Simulation summary

1. gallium substituting for aluminum near the interface of amorphous Al2O3 on amorphous In3GaZn2O8, 0.5 Å into the amorphous Al2O3 from interface 1, at a site bonded to 4 O: TASK (remark: one site in one model; shallow levels aren't counted) stable charge across the gap of amorphous In3GaZn2O8 0.00 e
2. tungsten substituting for indium near the interface of amorphous HfO2 on amorphous In3GaZn2O8, 0.7 Å into the amorphous In3GaZn2O8 from interface 2, at a site bonded to 6 O: TASK (remark: one site in one model; shallow levels aren't counted; includes a wider rearrangement of the stack) stable charge across the gap of amorphous In3GaZn2O8 3 e